At the a fit to the RPA's screening (on r2SCAN's bands) level, benjaminite (Ag₃Bi₇S₁₂) shows an inverse screening radius of 1.23 Å⁻¹.
According to a fit to the RPA's screening (on r2SCAN's bands), monoclinic Na₃MoN₃ (Cc) has an inverse screening radius of 1.20 Å⁻¹.
According to a fit to the RPA's screening (on r2SCAN's bands), CdGa4As4S (R3m) has an inverse screening radius of 1.19 Å⁻¹.
According to a fit to the RPA's screening (on r2SCAN's bands), monoclinic Mg₂Cd₂TeSe₃ (C2) has an inverse screening radius of 1.15 Å⁻¹.
At the a fit to the RPA's screening (on r2SCAN's bands) level, monoclinic CaTeO₃ (calcium tellurite) (P2₁) shows an inverse screening radius of 1.31 Å⁻¹.
At the a fit to the RPA's screening (on r2SCAN's bands) level, monoclinic Cu₂MgIn₂S₅ (Cm) shows an inverse screening radius of 1.23 Å⁻¹.
At the a fit to the RPA's screening (on r2SCAN's bands) level, Ga2GeSe (I-42d) shows an inverse screening radius of 1.18 Å⁻¹.
At the a fit to the RPA's screening (on r2SCAN's bands) level, orthorhombic Cu₃SbSe₃ (P2₁2₁2₁) shows an inverse screening radius of 1.25 Å⁻¹.